Simulation summary

Crystal  Symmetry  System  Method  Median mean free path Λ of thermal energy carriers [nm]  Thermal-conductivity-weighted median phonon group velocity [km/s]  Median relaxation time τ of the heat carriers [ps]
triclinic La$_2$GeO$_4$(CO$_3$)  P$\bar{1}$, No. 2  300 K  r2SCAN  16  2.4  6.0
CrP2S7  C2  at 300 K  r2SCAN+rVV10  7.3  2.1  2.7
cubic ordered In$_{0.75}$Ga$_{0.25}$Sb  P$\bar{4}$3m, No. 215  600 K  r2SCAN+rVV10  76  1.9  42
monoclinic BaW$_2$O$_6$  C2/m, No. 12  600 K  r2SCAN+U  5.3  2.2  2.8